## amorphous SiO2 network, one CO2 molecule
transition-state theory on PBE0-D3(BJ) on r²SCAN+rVV10 geometries results
remark: not checked against measurements; a learned potential made the glass; uncertain by an order of magnitude or more; a real film may be far more permeable
common logarithm of the infinite-dilution permeability in mol m⁻¹ s⁻¹ Pa⁻¹ at T = 200 °C (median of 5 supercells): -24.4
common logarithm of the infinite-dilution permeability in mol m⁻¹ s⁻¹ Pa⁻¹ at T = 400 °C (median of 5 supercells): -21.8
common logarithm of the infinite-dilution permeability in mol m⁻¹ s⁻¹ Pa⁻¹ at T = 900 °C (median of 5 supercells): -19.1

## amorphous InGaZnO4, H atom (neighbours Zn at 1.60 Å (which has 3 O), In at 1.90 Å (5 O); nearest O at 2.59 and 2.61 Å) at an O vacancy holding two H (charge 0; as two H on metals; the missing O was bonded to 3 In and 1 Zn; nearest metals Zn at 1.9 Å, In at 2.2 Å, In at 2.2 Å, In at 2.3 Å and Zn at 3.0 Å)
LAK on r²SCAN geometries results
remark: such values missed their lab check, which had only other elements; a learned potential made the glass
²H quadrupole coupling constant C_Q: 0.075 MHz
ηQ: 0.30